Calculated properties

According to DFT (r2SCAN), YHfPd2 [P4/mmm] has a G-modulus of 31.6 GPa, a tensile modulus of 87.0 GPa, a lateral contraction ratio ν of 0.38, a volumetric mass density of 9.99 g/cc, a bulk modulus B of 118 GPa and an elastic anisotropy index Aᵁ of 0.15.
According to r2SCAN+rVV10, BaCuS3 [P21] has a G-modulus of 15.4 GPa, a tensile modulus of 41.7 GPa, a lateral contraction ratio ν of 0.35, a volumetric mass density of 4.11 g/cc, a bulk modulus B of 47.1 GPa and an elastic anisotropy index Aᵁ of 0.74.
According to DFT (r2SCAN), Dy4CoCd [F-43m] has a G-modulus of 26.9 GPa, a tensile modulus of 70.4 GPa, a lateral contraction ratio ν of 0.31, a volumetric mass density of 9.21 g/cc, a bulk modulus B of 61.2 GPa and an elastic anisotropy index Aᵁ of 0.03.
According to DFT (r2SCAN), LaAu2O4 [C2/c] has a G-modulus of 40.8 GPa, a tensile modulus of 112 GPa, a lateral contraction ratio ν of 0.37, a volumetric mass density of 10 g/cc, a bulk modulus B of 140 GPa and an elastic anisotropy index Aᵁ of 0.79.
According to DFT (r2SCAN), Sr2PdHfO6 [Fm-3m] has a G-modulus of 101 GPa, a tensile modulus of 255 GPa, a lateral contraction ratio ν of 0.26, a volumetric mass density of 7.16 g/cc, a bulk modulus B of 176 GPa and an elastic anisotropy index Aᵁ of 0.51.
At the DFT (r2SCAN) level, Ni6AsTe2 [I4mm] shows a G-modulus of 36.3 GPa, a tensile modulus of 98.2 GPa, a lateral contraction ratio ν of 0.35, a volumetric mass density of 8.67 g/cc, a bulk modulus B of 106 GPa and an elastic anisotropy index Aᵁ of 3.3.
At the DFT (r2SCAN) level, YZn2 [Imma] shows a G-modulus of 46.4 GPa, a tensile modulus of 115 GPa, a lateral contraction ratio ν of 0.24, a volumetric mass density of 6.17 g/cc, a bulk modulus B of 72.2 GPa and an elastic anisotropy index Aᵁ of 0.20.
At the DFT (r2SCAN) level, SrAgSF [P4/nmm] shows a G-modulus of 31.7 GPa, a tensile modulus of 81.8 GPa, a lateral contraction ratio ν of 0.29, a volumetric mass density of 5.43 g/cc, a bulk modulus B of 64.1 GPa and an elastic anisotropy index Aᵁ of 0.26.
According to r2SCAN+rVV10, BaSrAuBi [F-43m] has a G-modulus of 18.4 GPa, a tensile modulus of 47.4 GPa, a lateral contraction ratio ν of 0.29, a volumetric mass density of 7.87 g/cc, a bulk modulus B of 37.7 GPa and an elastic anisotropy index Aᵁ of 0.60.
At the DFT (r2SCAN) level, V2MnFeIr2Al2 [P-4m2] shows a G-modulus of 120 GPa, a tensile modulus of 306 GPa, a lateral contraction ratio ν of 0.28, a volumetric mass density of 10.5 g/cc, a bulk modulus B of 228 GPa and an elastic anisotropy index Aᵁ of 0.15.
At the DFT (r2SCAN) level, Y2Au3Ga4Al [P-4m2] shows a G-modulus of 38.1 GPa, a tensile modulus of 102 GPa, a lateral contraction ratio ν of 0.34, a volumetric mass density of 9.30 g/cc, a bulk modulus B of 106 GPa and an elastic anisotropy index Aᵁ of 0.16.
At the DFT (r2SCAN) level, Sr2Pt [Fm-3m] shows a G-modulus of 14.6 GPa, a tensile modulus of 38.8 GPa, a lateral contraction ratio ν of 0.33, a volumetric mass density of 6.19 g/cc, a bulk modulus B of 37.8 GPa and an elastic anisotropy index Aᵁ of 3.8.
According to r2SCAN+U, Sr2Fe(CO3)F5 [P21/c] has a G-modulus of 25.0 GPa, a tensile modulus of 65.8 GPa, a lateral contraction ratio ν of 0.32, a volumetric mass density of 3.98 g/cc, a bulk modulus B of 58.1 GPa and an elastic anisotropy index Aᵁ of 1.2.
At the DFT (r2SCAN) level, Ca3CoN3 [Cmcm] shows a G-modulus of 49.3 GPa, a tensile modulus of 126 GPa, a lateral contraction ratio ν of 0.27, a volumetric mass density of 3.50 g/cc, a bulk modulus B of 92.5 GPa and an elastic anisotropy index Aᵁ of 0.52.
According to DFT (r2SCAN), Y2IrB10 [Pbam] has a G-modulus of 117 GPa, a tensile modulus of 293 GPa, a lateral contraction ratio ν of 0.25, a volumetric mass density of 5.94 g/cc, a bulk modulus B of 199 GPa and an elastic anisotropy index Aᵁ of 1.5.
According to DFT (r2SCAN), SnNbSe2 [P-6m2] has a G-modulus of 26.6 GPa, a tensile modulus of 70.3 GPa, a lateral contraction ratio ν of 0.32, a volumetric mass density of 6.46 g/cc, a bulk modulus B of 64.7 GPa and an elastic anisotropy index Aᵁ of 4.3.
According to DFT (r2SCAN), BaLa3Ru [Pmmm] has a G-modulus of 11.6 GPa, a tensile modulus of 29.3 GPa, a lateral contraction ratio ν of 0.26, a volumetric mass density of 5.39 g/cc, a bulk modulus B of 19.2 GPa and an elastic anisotropy index Aᵁ of 0.62.
According to DFT (r2SCAN), FeB-type TiSi has a G-modulus of 106 GPa, a tensile modulus of 259 GPa, a lateral contraction ratio ν of 0.22, a volumetric mass density of 4.28 g/cc, a bulk modulus B of 154 GPa and an elastic anisotropy index Aᵁ of 0.33. As measured, TiSi (Pnma) has a Young's modulus of 214.84 GPa and a density of 4.21 g/cm³ (X-ray).
At the DFT (r2SCAN) level, LaHfIr2Zn [I-4m2] shows a G-modulus of 23.5 GPa, a tensile modulus of 66.5 GPa, a lateral contraction ratio ν of 0.42, a volumetric mass density of 12.5 g/cc, a bulk modulus B of 133 GPa and an elastic anisotropy index Aᵁ of 1.9.
At the DFT (r2SCAN) level, AuCrSnSe3 [Cmcm] shows a G-modulus of 24.1 GPa, a tensile modulus of 62.8 GPa, a lateral contraction ratio ν of 0.30, a volumetric mass density of 7.21 g/cc, a bulk modulus B of 46.2 GPa and an elastic anisotropy index Aᵁ of 1.4.
According to r2SCAN+rVV10, AuGaTe2 [Ibam] has a G-modulus of 16.8 GPa, a tensile modulus of 41.5 GPa, a lateral contraction ratio ν of 0.23, a volumetric mass density of 7.56 g/cc, a bulk modulus B of 22.2 GPa and an elastic anisotropy index Aᵁ of 1.1.
At the DFT (r2SCAN) level, Ag2ScInS4 [I-4] shows a G-modulus of 11.7 GPa, a tensile modulus of 33.0 GPa, a lateral contraction ratio ν of 0.41, a volumetric mass density of 4.29 g/cc, a bulk modulus B of 59.1 GPa and an elastic anisotropy index Aᵁ of 0.93.
At the DFT (r2SCAN) level, Tl6UO6 [R-3] shows a G-modulus of 12.5 GPa, a tensile modulus of 32.4 GPa, a lateral contraction ratio ν of 0.30, a volumetric mass density of 9.64 g/cc, a bulk modulus B of 27.1 GPa and an elastic anisotropy index Aᵁ of 0.21.
At the DFT (r2SCAN) level, SrNiGeN [P4/nmm] shows a G-modulus of 48.3 GPa, a tensile modulus of 126 GPa, a lateral contraction ratio ν of 0.30, a volumetric mass density of 5.94 g/cc, a bulk modulus B of 103 GPa and an elastic anisotropy index Aᵁ of 0.25.